First-principles data

With DFT (LDA), we obtain for In2AlGaN3As (Cm) (remark: doubtful: it includes the strain energy of another functional's geometry) an energy of mixing ΔE_mix (reference states: In2Ga2N3As and In2Al2N3As, both in space group Cm) of 2.099 meV/atom.